A substitutional In impurity at the Sn site in cassiterite (SnO2) was studied in r²SCAN, where its Bader charge of the In atom in charge state -1 equals 2.04 e. A substitutional In impurity at the W site in WO3 in P21/c, monoclinic was studied in r²SCAN (remark: this charge state isn't settled), where its Bader charge of the In atom in charge state +1 equals 2.08 e, its Bader charge of the In atom in charge state 0 equals 2.10 e and its Bader charge of the In atom in charge state -3 equals 2.11 e. Within r²SCAN, a substitutional In impurity at the Hf site in ZrHfO4 in Cmmm, orthorhombic is found to have a Bader charge of the In atom in charge state -1 of 2.03 e. Within r²SCAN, In on Al's site in GaAl7N8 in Cm (an ordered alloy, on the 2a site with 4 N neighbours at a mean 1.90 Å) is found to have a Bader charge of the In atom in charge state 0 of 1.57 e. A top In atom (originally bonded to 6 F) carrying 1 CH3 (the surface has 1 F fewer) on InF3(01-12) surface (1.17 nm^2 surface supercell) was studied in r2SCAN+rVV10, where its Bader charge on In equals 1.91 e, its total ligand charge from Bader analysis equals -0.32 e, its Δz of the In atom (positive outward) equals 0.25 Å, its shortest bond distance from the In atom to the surface equals 2.11 Å and its Nb(In–surface), remaining equals 5. Within r2SCAN+rVV10, a neutral In atom on Ga's site in clean GaN(0001)-2×2 with Ga adatoms, strained by −3.0% in its plane (periodic surface cell, 0.99 nm²) is found to have a Bader charge of the In atom (in an adatom's place) of 0.08 e, a Bader charge of the In atom (in the top atomic layer (a site that bears an adatom)) of 0.88 e, a Bader charge of the In atom (in the top atomic layer (a threefold site)) of 1.28 e, a Bader charge of the In atom (in the third atomic layer) of 1.57 e and a Bader charge of the In atom (in the fifth atomic layer) of 1.58 e. Within r2SCAN+rVV10, a top In atom (originally bonded to 5 O) on clean In2O3(111) surface of the bixbyite phase (1.78 nm^2 surface supercell) is found to have a Bader charge on In of 1.91 e and a shortest bond distance from the In atom to the surface of 2.10 Å. Within r2SCAN+rVV10, a substitutional In impurity at the As site in As2Se3 in C2/m, monoclinic (4i Wyckoff site, 6 Se neighbours, mean distance 2.68 Å) is found to have a Bader charge of the In atom in charge state 0 of 1.23 e.